{"compound": "α-cristobalite SiO2(101) with a surface NH2 density of 4.9 nm⁻²", "system": "etch step (*O)SiF3 + H2O(g) → *OH + SiF3(OH)(g) (H2O breaking the last Si-O back bond; once the site has reacted with 2 HF), supercell cross-section 1.63 nm²", "method": "rev-vdW-DF2//r2SCAN+rVV10", "remark": "r2SCAN+rVV10 missed its lab check on barriers; the surface is metastable, as it has a lower form", "E_act (adsorbed reactants → TS) [eV]": 1.18, "transition-state energy relative to the separated reactants [eV]": 0.64, "energy barrier for the back reaction from the adsorbed product complex [eV]": 0.96, "overall barrier height (greatest energy of any state above any preceding one, desorption steps included) [eV]": 1.18}
{"compound": "β-Si3N4(0001) with 6.0 NH2 and 6.0 NH per nm²", "system": "reaction N-SiH2Cl* + N → N-SiHCl* + NH (hydrogen abstraction by a radical; following N-H* + SiH2Cl2 → N-SiH2Cl* + HCl; the grafted Si is bonded to one NH of the surface), 1.50 nm² cell", "method": "RPBE//r2SCAN+rVV10", "remark": "not checked against measurements", "E_act (adsorbed reactants → TS) [eV]": 0.31, "transition-state energy relative to the separated reactants [eV]": 0.34, "back-reaction barrier from the surface-bound products [eV]": 0.28, "overall kinetic barrier (largest E_later − E_earlier over all pairs of states, counting desorption) [eV]": 0.34}
{"compound": "Ge(111):H (1 H per top Ge)", "system": "etch step (*Ge)Ge(OH)3 + HF(g) → *GeH + GeF(OH)3(g) (HF breaking the last Ge-Ge back bond; once the site has reacted with 2 H2O), supercell cross-section 1.25 nm²", "method": "HSE06-D3(BJ)//r2SCAN+rVV10", "remark": "r2SCAN+rVV10 missed its lab check on barriers", "E_act (adsorbed reactants → TS) [eV]": 2.11, "transition-state energy relative to the separated reactants [eV]": 1.60}